DFT results

Formula & Space group & Case & Theory & Remark & Result \\
\hline
Si$_{0.5}$Ge$_{0.5}$(100) passivated with OH on the Si end and H on the Ge end of every dimer, switching sides from one dimer to the next in the row & - & O atom (in Cl2HMoO2; bonded to Mo; accepting an H bond from O) of reacted MoO2Cl2 (split into Cl2MoO (on Ge and H) and O (on Ge and Si)), surface concentration Γ = 0.82 nm⁻² & PBEsol ΔSCF on r²SCAN+rVV10 geometries & not checked against measurements; one random arrangement of the alloy; other products may be lower; less sure, as electrons probably drifted into a level that the hole pulls down & O 1s binding energy shift relative to O bonded to Mo in gas-phase MoO$_2$Cl$_2$ -2.76 eV \\
Si(001)-2x1:H & - & reaction GeH2(g) + H* → GeH3* (insertion in a surface bond) at a surface Si atom, 2.36 nm² supercell & ωB97M-V//r²SCAN+rVV10 with a CCSD(T) cluster correction & not checked against measurements & energy barrier measured from the adsorbed state 0.34 eV; transition-state energy relative to the separated reactants -0.54 eV; reverse reaction barrier 1.56 eV \\
amorphous InGaZnO$_4$ with a low mass density of 5.53 g cm⁻³ & - & O atom (bonded to 2 In, 1 Ga and 1 Zn; 3.50 Å from the defect) at interstitial H (charge +1; as a hydroxyl; nearest metals Zn at 2.5 Å, Ga at 2.7 Å, In at 2.8 Å, Zn at 2.9 Å and Zn at 3.0 Å) & r2SCAN & not checked against measurements; a learned potential made the glass; without the cell's charged background, about 0.2 eV higher per unit of positive charge; with the core hole its sign may differ & O 1s binding energy shift in the initial-state approximation, relative to the O mean in the pristine film 0.36 eV; initial-state chemical shift of the O 1s XPS binding energy from the same atom's defect-free value 0.45 eV \\
bare (110)-oriented molybdenum surface & - & Cl atom (in Cl3Hf; bonded to Hf, and to Mo of the surface; one of 2 alike) of the adsorbed product of the step HfCl4 → HfCl3* + Cl*, surface concentration Γ = 0.89 nm⁻² & RPBE ΔSCF on r²SCAN+rVV10 geometries & its lab check passed, but had no case like this; the product may have lower forms & binding energy E$_b$ of the chlorine 2p3/2 level with respect to the Fermi energy after calibration to one experimental line 199.23 eV \\
polar orthorhombic hafnia & Pca2$_1$ & N–Si complex (N$_{O}$–Si$_{Hf}$), minimum-energy configuration at every charge state & DD-r²SCAN & not checked against measurements & min eig(P$_{ij}$), elastic dipole tensor, q = -1, E$_F$ − E$_{VBM}$ = 0 (positive for expansion) -2.8 eV; intermediate principal component of the defect elastic dipole in charge state -1, Fermi energy at the valence-band maximum, positive for a defect that expands the host 5.8 eV; largest principal value of the elastic dipole tensor in charge state -1 with the Fermi level at the VBM (positive for lattice expansion) 13.6 eV \\
CH$_3$OH(ads) → CH$_2$OH(ads) + H(ads) on the Ru(0001) surface & - & - & rev-vdW-DF2 & not checked against measurements & Δ$_r$E for separately adsorbed species -0.25 eV \\
amorphous SiO$_2$ with a methylated surface, used as a model of SiOCH, having 2.8 Si-CH$_3$ and 1.4 OH per square nanometer & - & bis(ethylcyclopentadienyl)ruthenium adsorbed on a full inhibitor layer of tris(dimethylamino)(methyl)silane (bound by SiMe(NMe2)3 + H* → SiC5H15N2* + C2H7N; 0.7 per nm²), at a gas pressure of 10 Pa, in a 1.45 nm² simulation cell & transition-state theory on HSE06-D3(BJ)//r²SCAN+rVV10 & not checked against measurements; one patch of a glass that a learned potential made; the slab may have a lower form; with estimated vibrations & log10 of the equilibrium site occupancy (fraction of sites) by the intact molecule at 250 °C, neglecting reactions -7.6 \\
Cu (111), bare & - & reaction Ru(tmm)(CO)3 → Ru(CO)3* + tmm* (Ru(tmm)(CO)3 = tricarbonyl(trimethylenemethane)ruthenium) at a full inhibitor layer of benzenethiol (bound by PhSH → C6H5S* + ½ H2; 5.4 per nm²), surface cell area 1.48 nm² & rev-vdW-DF2//r²SCAN+rVV10 & not checked against measurements; a surface atom is drawn up, over an unknown barrier; from a constrained structure, not a true saddle; its electronic state is in doubt & transition-state energy relative to the separated reactants 3.18 eV; reaction barrier from the adsorbed state 3.55 eV; ΔE$_{TS}$ = E$_{TS}$(with inhibitor) − E$_{TS}$(without inhibitor), best site on each surface 3.18 eV \\
wurtzite aluminum nitride & - & Li-on-Al substitution (Li$_{Al}$) & HSE06 & the host's gap may be too narrow & (0/-1) level relative to the valence band maximum 1.08 eV; (0/-1) level's depth below the conduction band minimum 4.52 eV; (-1/-2) level relative to the valence band maximum 1.81 eV; (-1/-2) level's depth below the conduction band minimum 3.78 eV \\
4H-silicon carbide & - & P–O complex (P$_{Si}$–O$_{i}$), 4H polytype, charge 0, spin 1/2, on the hexagonal site of Si, about Cs symmetry, nucleus: C with 4 Si at 1.88 to 1.90 Å, 3.52 Å from the atom with the most spin, mean of 2 alike & HSE06 & this charge is never the stable one & ¹³C isotropic hyperfine parameter a$_{iso}$ 19.6 MHz; axial component b of the carbon-13 hyperfine tensor (A∥ = a + 2b) 0.28 MHz; site spin magnetisation (Voronoi-cell integration) 0.004 electrons; PAW-sphere s spin population of the atom 0.003 electrons \\
AlCl3* dissociation to AlCl2* + Cl* on the Al3Sc(111) surface exposing both Al and Sc & - & - & rev-vdW-DF2 & - & Al-Cl bond length in the transition state (breaking bond) 2.91 Å; imaginary frequency of the transition state (magnitude, rigid slab) 36 cm⁻¹; net charge on the adsorbate at the saddle point (Bader partitioning) -1.25 e; ZPE(TS) − ZPE(reactant state) -0.01 eV \\
fcc Ir/MnP-type PtSi interface with (111)/(010) orientation & - & layers listed bottom to top, 15:3 commensurate supercell, up to 2.9% strain, close-packed directions misaligned by 4° between successive crystals & PBEsol + Landauer transport & the same calculation in r2SCAN missed its lab check on sharp joins of pure metals; an idealized interface & specific resistance (resistance × area) 1.72 fΩ m²; mean electron reflection probability for incidence from the lower Ir 83.0 %; mean reflection probability, electrons incident from upper PtSi 27.0 %; specific Landauer conductance (per unit area) 0.3196 ×10¹⁵ S/m² \\
amorphous Al2O3 with 7.2 OH per nm² & - & Al atom (bonded to H and 2 C, and to O of the surface) of intact adsorbed AlHMe2, coverage 0.90 per nm² & HSE06 ΔSCF on r²SCAN+rVV10 geometries & not checked against measurements; one small patch, and a learned potential made the glass; the surface is metastable, as it has a lower form; a bond of the surface opens & core-level Al 2p3/2 binding-energy shift (relative to Al bonded to H and 2 C in gaseous AlHMe2) -2.13 eV \\
CuAu-type NaBi & - & at the r2SCAN equilibrium geometry & HSE06 + Boltzmann transport with a constant mean free path & the same calculation in r2SCAN missed its lab check; without dispersion, so weakly bound layers or chains may lie too far apart; the lattice has imaginary phonons at 295 K in one or more functionals; a component's sign depends on the scattering that is assumed; so anisotropic that a polycrystal's value can lie far from the mean & ordinary R$_H$ (B ∥ a, B → 0, 295 K) 2.67 ×10⁻¹⁰ m³/C; low-field ordinary Hall coefficient R$_H$ at 295 K for B ∥ c 0.072 ×10⁻¹⁰ m³/C; orientationally averaged weak-field ordinary Hall coefficient at 295 K 1.80 ×10⁻¹⁰ m³/C \\
gaseous SiMe3(SH) & - & name: trimethyl(sulfanyl)silane & binary-encounter-Bethe (BEB) theory on Hartree-Fock orbitals with an ωB97M-V threshold & not checked against measurements & electron-impact total ionization cross section (TICS) at 70 eV 15.8 Å²; electron-impact total ionization cross section (TICS) at 100 eV 15.1 Å²; electron-impact total ionization cross section (TICS) at 200 eV 11.6 Å²; electron-impact total ionization cross section (TICS) at 500 eV 6.61 Å²; electron-impact total ionization cross section (TICS) at 1000 eV 3.96 Å² \\
gas-phase dissociative ionization e⁻ + 1-C4F8 → CF2CFCF2⁺ + CF3 + 2 e⁻ & - & parent molecule: octafluoro-1-butene & ωB97M-V//ωB97X-D3(BJ) & - & 0 K thermochemical threshold energy 11.48 eV \\
hafnium incorporated at one Si lattice site 0.5 Å beneath the Si-terminated (112) surface of WSi$_2$ (tetragonal) & - & - & r²SCAN+rVV10 on rescaled rev-vdW-DF2 geometries & the same calculation in rev-vdW-DF2 missed its lab check on pure metals & reaction energy ΔE for host + Hf(s) → Hf-substituted host + Si(s) -0.05 eV; energy of the impurity at this site relative to the same kind of site 4.4 Å deep (negative means more stable here) -1.33 eV \\
amorphous SiBCN with 8 at.% H (Si$_{28}$B$_{24}$N$_{54}$C$_8$H$_{10}$ model) & - & reaction B-N + HF → B-F + H-N of one molecule with one B-N bond, prior to adsorption, one representative bond of length 1.43 Å between the B to be attacked (bound to 3 N) and the leaving N (bound to 3 B, at 111° and 123° to the bond) & r²SCAN+rVV10 & the glass is a bond-switching model & Bader charge on the attacked B atom 2.26 e; Bader effective charge of the departing N atom -2.26 e \\
gas-phase dissociative ionization e⁻ + Co(tmeda) → Co + tmeda⁺ + 2 e⁻ & - & tmeda: tetramethylethylenediamine & r²SCAN-D4//ωB97X-D3(BJ) & not checked against measurements; a ground state's spin is unsure & 0 K thermochemical threshold energy 7.78 eV \\
alpha-silicon nitride & - & C interstitial defect (C$_{i}$), using elemental reference phases for the atomic chemical potentials & HSE06 & a lower state may be missing; not checked against measurements & formation energy with the Fermi level at midgap 6.40 eV; equilibrium charge state for a mid-gap Fermi level 0.00 e; charge-state +2 formation energy (E$_F$ at the VB maximum) 2.65 eV; charge-state +1 formation energy (E$_F$ at the VB maximum) 4.31 eV; charge-state 0 formation energy (E$_F$ at the VB maximum) 6.40 eV; charge-state -1 formation energy (E$_F$ at the VB maximum) 9.51 eV \\
In_Hf defect near the interface between amorphous HfO$_2$ and the amorphous InGaZn$_4$O$_7$ beneath it & - & 7-coordinated site (all O) in amorphous HfO$_2$, 1.1 Å away from interface 1 & HISS & one site in one model; shallow levels aren't counted & stable charge state at the VBM of amorphous InGaZn$_4$O$_7$ 0.00 e; stable charge state with the Fermi level at the conduction band minimum of a-InGaZn$_4$O$_7$ -1 e \\
surface reaction CH$_3$N(CH$_3$)CH$_2$CN(CH$_2$)CH$_3$_ads → CH$_3$N(CH$_2$)CCH$_2$_ads + N(CH$_3$)$_2$_ads on NiSi$_2$(111), Si termination & - & - & rev-vdW-DF2 & not checked against measurements & Δ$_r$E for separately adsorbed species -0.45 eV \\
amorphous multicomponent oxide with In, Ga and Zn cations in a mole ratio of 1:1:4 & - & O atom (of a hydroxyl; neighbours Zn at 1.96 Å (which has 4 O), Zn at 2.01 Å (4 O), In at 2.36 Å (5 O); H at 0.980 Å; 0.98 Å from the defect) at interstitial H (charge +1; as a hydroxyl; nearest metals Zn at 2.3 Å, Zn at 2.4 Å, Zn at 2.5 Å, Zn at 2.6 Å and In at 2.7 Å) & r2SCAN & such values missed their lab check; a learned potential made the glass & C_Q(¹⁷O) -5.17 MHz; EFG tensor asymmetry 0.14 \\